Compound & Space group & Theory & Density of states within about 0.2 eV of the Fermi level [states/eV per atom] & Spin polarisation near the Fermi level [%] & Largest spin moment on one atom [μB] \\
\hline
titanium niobium oxide (TiNbO4) & I-4m2, No. 119 & RPBE & 0.542 & 70.41 & 0.398 \\